compound	space group	case	functional	bulk modulus [GPa]
CoPd7	Fm-3m	-	DFT-r2SCAN	176
F4La2Se2Sr	I4/mmm	-	DFT-PBEsol	86
RbNa2Li3P2	R-3m	-	DFT-PBEsol	22
CrNbPt6	P4/mmm	-	SevenNet-l3i5 (machine-learned potential)	212
Ir2PdZr	P4/mmm	-	PET-OMAD-S (machine-learned potential)	239
Ag5Sn3	C2/m	-	PET-OMAD-S (machine-learned potential)	74
Al8P7As	Fmm2	-	PET-OMAD-S+D3(BJ) (machine-learned potential)	86
He	Fm-3m	at 4 GPa	DFT (LDA)	24
Al3AsGaP3	R3m	-	DFT-HSE06	86
MoN2TiZr2	Amm2	-	PET-OMat-S (machine-learned potential)	198
Co2Pt2Rh3	C2/m	-	PET-OMat-S (machine-learned potential)	160
F6Li2Pb	R3	-	PBEsol+D3	32